Computed values

LAK predicts that CoPd (space group R-3m) (+2% uniaxial strain along [0001]) has a density of states within about 0.2 eV of the Fermi level of 0.993 states/eV per atom, a mean Fermi velocity of 3.977 10⁵ m/s, a spin polarisation near the Fermi level of -75.89 % and a largest spin moment on one atom of 2.137 μB. Experiment gives unstrained CoPd (phase not stated) an ordered moment of 1.97 μB (for Co, neutron diffraction).
r²SCAN predicts that Mn₆AlGaC₂ (space group Fm3̄m) (no spin) (remark: doubtful: it includes the strain energy of another functional's geometry) has an energy relative to the ferromagnetic start of 519.0 meV per Mn atom.